PBEsol+DMFT gives FeSc$_3$O in Pm$\bar{3}$m, #221 (-0.5% biaxial strain in the (111) plane) a largest long-lived d-shell local moment in the paramagnetic state of 1.812 μB, a maximum equal-time d-shell moment of 2.378 μB and a quasiparticle mass renormalisation of 3.383.

HSE06+D3 predicts that orthorhombic mercury(II) oxide (remark: without LO-TO splitting) has an ω$_{max}$(Γ) of 620 1/cm.